Simulation summary

compound  symmetry  system  theory  remark  largest atomic magnetic moment [μB]  lowest atomic magnetic moment (negative if opposed to the largest) [μB]  net sum of the atomic magnetic moments (per 5-atom cell) [μB]
cubic Co (cobalt)  Fm-3m, No. 225  self-supporting film (orientation (111), thickness 1 nm), 5 ML thick  RPBE on rescaled PBEsol geometries  a lower magnetic state may have been missed  1.78  1.71  8.71